DFT results

B2GP-PLYP-D3(BJ)//ωB97X-D3(BJ) run on gas-phase dissociative ionization e⁻ + Cu(nacnac)(CNMe) → Cu(nacnac)⁺ + CNMe + 2 e⁻, CNMe: methyl isocyanide, nacnac: N,N'-dimethyl-2,4-pentanediiminato (remark: not checked against measurements; spin-contaminated) finished: thermodynamic energy threshold E_thr at 0 K = 8.48 eV
HSE06-D3(BJ)//r²SCAN+rVV10 with a ωB97M-V cluster correction run on Cl/α-cristobalite SiO2(101) at a coverage of 4.9 nm⁻², etch step (*O)SiCl3 + HCl(g) → *OH + SiCl4(g) (HCl breaking the last Si-O back bond; once the site has reacted with 2 HCl), 1.63 nm² cell (remark: r2SCAN+rVV10 missed its lab check on barriers) finished: Ea (from the adsorbed state) = 1.57 eV, transition state energy ETS referenced to the free reactants = 1.34 eV, ΔE‡_rev (adsorbed products → TS) = 1.24 eV, effective barrier (largest energy rise from an earlier to a later state along the pathway, including desorption) = 1.57 eV
DD-PBE0 on HSE06 geometries run on argutite (germanium dioxide), As_Ge center, charge 0, spin 1/2, about D2h symmetry, nucleus: As with 6 O at 1.93 to 1.96 Å, part of the defect and with the most spin (remark: this charge is never the stable one; the sign means little, as η is near 1) finished: ⁷⁵As NQCC = -27.4 MHz
r²SCAN run on an extra Ru atom in amorphous W50Si20N30, relaxed from the largest voids, mean over sites (remark: this method missed its lab check; a learned potential made the glass; an estimate, as the glass settled further at some sites; single hops understate the barrier to diffusion) finished: solution energy at the saddle point of the lowest-barrier hop, relative to bulk Ru = 1.75 eV
HSE run on ZB gallium arsenide, Mn_Ga center, charge 0, spin 2, about C3v symmetry, nucleus: Mn with 4 As at 2.50 to 2.52 Å, part of the defect and with the most spin (remark: not checked against measurements) finished: CQ(⁵⁵Mn) = 21.9 MHz, asymmetry parameter η = 0.00
ωB97M-V/SMD//B3LYP-D4 with 12 explicit outer waters run on [Sc(C6H6O7)(H2O)4]⁺ dissolved in water, pentagonal bipyramidal, singlet, ligand bound by 1 alcohol OH and 2 carboxyl O, protonated at carboxyl O and coordinated alcohol O; ligand, in any protonation state: citrate finished: net IAO charge on the outer-sphere waters = 0.55 e
DD-PBE0 on HSE06 geometries run on m-zirconia, F_O-Sr_Zr associate, charge 0, spin 1/2, on the O site with 3 Zr at a mean 2.09 Å, about C1 symmetry, nucleus: Zr with 7 O at 1.99 to 2.37 Å, 2.12 Å from the atom with the most spin (remark: this charge is never the stable one) finished: ⁹¹Zr nuclear quadrupole coupling constant (NQCC) = -44.7 MHz, integrated spin magnetization in the atom's Voronoi volume = -0.013 electrons
HSE run on low-density amorphous InGaZnO4 (5.24 g/cm³), interstitial H (charge 0; as H on metal; nearest metals Zn at 1.8 Å, In at 2.7 Å, In at 3.0 Å, Zn at 3.4 Å and Zn at 3.5 Å) (remark: not checked against measurements; a learned potential made the glass) finished: energy gained per defect on disproportionation into the two neighbouring charge states, positive if this form is never stable, hydride only at -1 = 2.33 eV
r²SCAN on HSE06 geometries run on beta-Si3N4 in P63/m, Se on N's site, charge -2, spin 1/2, on the N site with 3 Si at a mean 1.74 Å, about C1 symmetry, nucleus: Se with 3 Si at 2.33 to 2.75 Å, part of the defect, 2.33 Å from the atom with the most spin (remark: this charge is never the stable one; the isotropic part lacks core polarization; in a test radical the isotropic part was over 25% off the all-electron value) finished: Fermi contact hyperfine parameter a of ⁷⁷Se = 14.1 MHz, anisotropic ⁷⁷Se hyperfine coupling constant b (A∥ = a + 2b) = 77.3 MHz
rev-vdW-DF2 run on H2O adsorbed on a Ru(0001) slab already carrying 3.1 Me-amd per nm², 1.59 nm² cell, Me-amd: N,N'-dimethylacetamidinate (remark: this method missed its lab check on clean surfaces; the clean surface's cell may differ in width) finished: change in adsorbate binding energy from the clean surface (positive = weakened, negative = strengthened) = 0.16 eV
r²SCAN on HSE06 geometries run on monoclinic HfO2 in P21/c, Nb on Hf's site next to S on O's site, charge 0, spin 1/2, on the O site with 3 Hf at a mean 2.08 Å, about C1 symmetry, nucleus: O with 2 Hf at 2.07 to 2.08 Å and 1 Nb at 2.09 Å, 2.09 Å from the atom with the most spin finished: integrated spin magnetization in the atom's Voronoi volume = 0.039 electrons
r²SCAN + T-matrix run on monoclinic gallium oxide, Sr_Ga center, octahedral Ga site, charge -1 (remark: not checked against measurements; the defect's scattering is probably a little low; a charged defect's resonance can depend on the cell's size) finished: lowest resonant phonon-scattering frequency, sharp or broad, from the scattering phase shifts = 2.0 THz